First-principles data

amorphous HfO2 with 6.7 OH per nm², surface Hf atom (bonded to 6 O and H; 3.8 Å below the adsorbate-free surface's top heavy atom; one of 2 alike) beside intact adsorbed BH3, coverage 0.84 per nm²
functional: r2SCAN ΔSCF on r2SCAN+rVV10 geometries
remark: its lab check passed, but had no case like this; one small patch, and a learned potential made the glass; less sure for a transition metal in a compound
Hf 4f7/2 BE shift from the substrate signal: 0.00 eV
Hf 4f7/2 XPS shift due to initial-state effects, measured from the substrate's own peak: -0.06 eV
final-state term of ΔEB(Hf 4f7/2) relative to the substrate peak: 0.06 eV